Calculations on a surface Ir atom (bonded to 9 Ir, and to O of the adsorbate; 1.2 Å below the adsorbate-free surface's top heavy atom) beside intact adsorbed EtCOOH on Ir(111), with a quarter layer of O in fcc hollows (2×2) (coverage 0.98 per nm²) with PBEsol ΔSCF on r²SCAN+rVV10 geometries (remark: its lab check passed, but had no case like this; at best metastable, as a reacted form is lower) yield an Ir 4f7/2 binding energy (referenced to the Fermi level, calibrated to one measured line) of 60.56 eV and an Ir 4f7/2 CLS relative to the substrate component of -0.25 eV.
With rev-vdW-DF2, we obtain for CH3CHI(ads) on Rh(111) (1.9 CH3C5H4/nm² preadsorbed) (periodic surface cell of 1.57 square nanometres) (remark: an adsorbed state may be short-lived) a smallest bond length between C of the adsorbate and Rh of the surface of 2.02 Å, a smallest bond length between I of the adsorbate and Rh of the surface of 2.73 Å, a length of the longest C-H bond within the adsorbed species of 1.11 Å, a r(C–C) within the adsorbate of 1.51 Å and a C–I bond length in the adsorbate of 2.28 Å.